Computed values

With r2SCAN, we obtain for O vacancy with 2 added F atoms near the amorphous Al₂O₃/amorphous In₃GaZn₂O₈ interface (z = 0.6 Å into amorphous In₃GaZn₂O₈, with z = 0 at interface 2) (remark: one site in one model; a lower structure may be missing; not checked against measurements) a binding energy, positive = bound, referenced to 2 separate F interstitial atoms 5.9 Å into the amorphous In₃GaZn₂O₈, at E_F = E_V(a-In₃GaZn₂O₈) of 2.44 eV, a binding energy relative to 2 separated F interstitials 5.9 Å deep in amorphous In₃GaZn₂O₈ (positive for binding), with the Fermi level at the a-In₃GaZn₂O₈ midgap of 2.44 eV and a binding energy (positive if bound) relative to 2 separate atoms of interstitial F 5.9 Å into the amorphous In₃GaZn₂O₈, Fermi level at the CBM of amorphous In₃GaZn₂O₈ of 2.44 eV.